First-principles data

the reaction MoO2Br2* → MoOBr2* + O* on Mo(110) precovered with 10.7 O per nm², 1.12 nm² cell; r2SCAN+rVV10//rev-vdW-DF2 (remark: the same calculation in rev-vdW-DF2 missed its lab check on clean surfaces' barriers; the layer rearranges into a higher form than its reference, and a lower one may exist; it may split as it lands; the layer has a lower arrangement that the search missed; the saddle has no imaginary mode on a rigid slab; an earlier saddle may be higher); forward activation barrier from the adsorbed reactant 0.72 eV